DFT results

* AgLaO2 (P6_3/mmc, hexagonal), (11-20) surface, 9.6 Å thick: r²SCAN electron affinity 1.53 eV
* ditantalum pentoxide (Pmmn, orthorhombic), (010) surface, 13.0 Å thick: r²SCAN (remark: doubtful: the cell's symmetry or starting geometry may have kept it from a lower structure) electron affinity 4.50 eV; vs observed: Ta2O5 (phase not stated): electron affinity = 3.3 eV
* scheelite-type lutetium vanadate, (001) surface, 11.0 Å thick: GGA-PBE electron affinity 4.83 eV
* Ge2SeSnTe2 (Cm, monoclinic), (010) surface, 8.3 Å thick: HSE06@PBE electron affinity 3.88 eV
* MoSe4W (C2/m, monoclinic), atomically thin sheet, layer count 1: rev-vdW-DF2 electron affinity 3.69 eV
* Mo3WS4Se4, sheet: GGA-PBEsol (remark: doubtful) electron affinity 4.30 eV
* BrMoTe4 (P-1, triclinic), atomically thin sheet, number of layers: 2: rVV10 electron affinity 4.27 eV
* GaS, sheet: PBE+D3 electron affinity 3.99 eV
* zinc(II) chloride (Pna2_1, orthorhombic), (100) surface, 9.6 Å thick: RPBE electron affinity 3.47 eV
* α-Ga2O3 (R-3c), (0001) surface, 4.5 Å film: revPBE electron affinity 3.50 eV; vs observed: Ga2O3 (C2/m): electron affinity = 4 eV
* Bi2Sb2Se3Te3 (Pm, monoclinic), atomically thin sheet, number of layers: 2: HSE06@PBE (remark: doubtful) electron affinity 4.18 eV
* SSeSn (C2/m, monoclinic), atomically thin sheet, number of layers: 2: PBEsol+D3(BJ) electron affinity 5.33 eV
* In3NPAs (Cm), (010) surface, 8.1 Å film: HSE06+D3(BJ) electron affinity 4.05 eV
* calcium dihydride (Fm-3m, cubic), (110) surface, 17.1 Å thick: r²SCAN electron affinity 2.06 eV
* BP (P63/mmc), sheet, 2 layers: rSCAN electron affinity 4.86 eV
* AlB2P3 (P3m1, trigonal), (11-20) surface, 6.8 Å thick: r²SCAN electron affinity 4.64 eV
* Ga2SSe, atomically thin sheet: LDA (remark: doubtful) electron affinity 3.92 eV
* CCdSeZr (P3m1, trigonal), (11-20) surface, 8.0 Å thick: PW91 electron affinity 3.80 eV
* indium(II) sulfide (P6_3/mmc, hexagonal), atomically thin sheet, layer count 1: PBE+D3(BJ) electron affinity 4.56 eV
* ZrSiN2F2, (010) film, about 7 Å thick (on the ordered crystal's own axes), with H for the outermost F: LDA electron affinity 3.25 eV
* wurtzite magnesium selenide (P6_3mc, hexagonal), (11-20) surface, 6.3 Å thick: r²SCAN electron affinity 2.90 eV
* tetragonal germanium(IV) oxide, (100) surface, 15.6 Å thick: revPBE electron affinity 6.45 eV
* AuS2Y (P3m1, trigonal), (11-20) surface, 6.6 Å thick: GGA-PBE electron affinity 3.31 eV
* rock-salt AgCl (Fm-3m), (110) surface, 9.6 Å film: PBE+D3 electron affinity 4.52 eV; vs observed: AgCl (Fm-3m): electron affinity = 3 eV
* TiSnS4, sheet: GGA-PBE electron affinity 6.35 eV
* SnSiO4 (Pmn21), (100) surface, 5.9 Å film: GGA-PBE electron affinity 5.90 eV
* zinc-blende GeSi (F-43m, cubic), (110) surface, slab thickness 3.9 Å, H-passivated: PBE0@PBE electron affinity 2.20 eV
* BiSSbTe2 (R3m, rhombohedral), atomically thin sheet, number of layers: 2: PBE0@PBE (remark: doubtful) electron affinity 3.60 eV
* AsIn3NSb (P3m1, trigonal), (11-20) surface, 4.2 Å thick: GGA-PBE electron affinity 3.87 eV
* Ge2SiC (P3m1), (11-20) surface, 7.1 Å film: LDA electron affinity 4.40 eV
* BaBiLi (P-6m2, hexagonal), (11-20) surface, 9.7 Å thick: r²SCAN electron affinity 2.40 eV
* MoSeTe (P-3m1, trigonal), atomically thin sheet, number of layers: 3: rev-vdW-DF2 (remark: doubtful) electron affinity 4.62 eV